Crystal	Symmetry	Case	Theory	Remark	Result
(10-11)-oriented VCo6Ge6 surface	P6/mmm	3.7 Å thick film	PBEsol	-	mean distance to the nearest neighbour 2.296 Å; distance between the film's outermost nuclei 4.275 Å; shortest distance between two atoms 2.217 Å
Bi2SSe2	R3m	ultrathin sheet, 3 monolayers	r2SCAN+D3(BJ)	-	cleavage energy 0.34 J/m²
(001)-oriented PdAg2 surface	Pnma	18.1 Å thick film	r2SCAN+SOC	-	work function 4.55 eV
(100)-oriented CaIn2Ga2 surface	I4/mmm	6.8 Å thick film	r2SCAN	-	density of states within about 0.2 eV of the Fermi level 0.507 states/eV per atom
ZrNbCo4	F-43m	neutral Zr-on-Co antisite, 24-atom cell	r2SCAN	-	density of states within about 0.4 eV of the Fermi level 1.079 states/eV per atom; spin polarisation near the Fermi level 2.35 %; net spin moment of the cell 19.47 μB; largest spin moment on one atom 1.508 μB
MnRh5Se8	I-4m2	neutral Rh vacancy (6-fold site), 28-atom cell, from the pure elements	PET-OMat-S (machine-learned potential)	-	formation energy 1.43 eV
La3CrAl3Ge2	P-62m	-	rMS-RPBEl	-	density of states within about 0.2 eV of the Fermi level 0.345 states/eV per atom; spin polarisation near the Fermi level -18.70 %; largest spin moment on one atom 3.207 μB
TaGe2	P3_212	zinc at the germanium position, 1-in-18 replacement	SG4	doubtful: the average over energy may be far from the value at the Fermi level itself, and can even change the other way	density of states within about 0.4 eV of the Fermi level 0.304 states/eV per atom
CaAuIn	Pnma	-	WC	doubtful: it includes the strain energy of another functional's geometry	formation energy -0.70 eV per atom
Ca2Cu	Pnma	-	r2SCAN	-	density of states within about 0.4 eV of the Fermi level 0.734 states/eV per atom
(100)-oriented Sc4Ga2O surface	I4/mmm	6.3 Å thick film	r2SCAN	-	work function 3.04 eV
AgAuSn	F-43m	neutral Au-on-Sn antisite, 24-atom cell, from the pure elements	r2SCAN+SOC	doubtful: it includes the strain energy of another functional's geometry	formation energy 0.85 eV